Computed values

Within DFT-r2SCAN, ScZrMo<sub>2</sub>C<sub>3</sub> (space group Cm) is found to have a modulus of the zirconium nuclear quadrupole coupling e²Qq/h of 31.4 MHz and a highest pure quadrupole resonance frequency of zirconium of 8.54 MHz.

Within DFT-r2SCAN, Bi3Al5O12 (space group Ia-3d) is found to have a modulus of the oxygen nuclear quadrupole coupling e²Qq/h of 1.13 MHz and a highest pure quadrupole resonance frequency of oxygen of 0.323 MHz.

ScTi<sub>2</sub>Pt<sub>2</sub>In<sub>3</sub> (space group Amm2) was studied in DFT-r2SCAN, where its modulus of the titanium nuclear quadrupole coupling e²Qq/h equals 18.2 MHz and its highest pure quadrupole resonance frequency of titanium equals 3.87 MHz.

C<sub>8</sub>H<sub>13</sub>NO<sub>3</sub>S (space group P2<sub>1</sub>) was studied in r²SCAN+rVV10, where its modulus of the sulfur nuclear quadrupole coupling e²Qq/h equals 29.5 MHz and its highest pure quadrupole resonance frequency of sulfur equals 17.0 MHz.

InCs4AsCl12 (space group P4/mmm) was studied in r²SCAN+rVV10, where its modulus of the indium nuclear quadrupole coupling e²Qq/h equals 39.6 MHz, its highest pure quadrupole resonance frequency of indium equals 6.60 MHz, its EFG tensor eigenvalue V<sub>zz</sub> for As equals -1.11 ×10²¹ V/m², its As-site field-gradient asymmetry parameter equals 0.00, its modulus of the arsenic nuclear quadrupole coupling e²Qq/h equals 8.38 MHz and its highest pure quadrupole resonance frequency of arsenic equals 4.19 MHz.

B1 Cl2 K1 O3 Zn2 (space group R32) was studied in DFT-r2SCAN, where its modulus of the chlorine nuclear quadrupole coupling e²Qq/h equals 18.6 MHz and its highest pure quadrupole resonance frequency of chlorine equals 9.30 MHz.

Within DFT-r2SCAN, CaPdIn (space group P-62m) is found to have a modulus of the indium nuclear quadrupole coupling e²Qq/h of 37.7 MHz and a highest pure quadrupole resonance frequency of indium of 6.26 MHz.

AgTeS<sub>2</sub>O<sub>8</sub> (space group C2/m) was studied in r²SCAN+rVV10, where its modulus of the sulfur nuclear quadrupole coupling e²Qq/h equals 7.66 MHz and its highest pure quadrupole resonance frequency of sulfur equals 3.98 MHz.